First-principles data

formula & symmetry & system & theory & remark & log10 of the solubility in Cl atoms per host atom (100 °C) & log10 of the solubility in Cl atoms per host atom (400 °C) & log10 of the solubility in Cl atoms per host atom (800 °C) \\
\hline
Ni & Fm-3m & interstitial Cl, ferromagnetic, under 1 bar each of HCl and H2, if no compound forms & PBEsol on rescaled RPBE geometries & not checked against measurements & -76.8 & -45.0 & -30.1 \\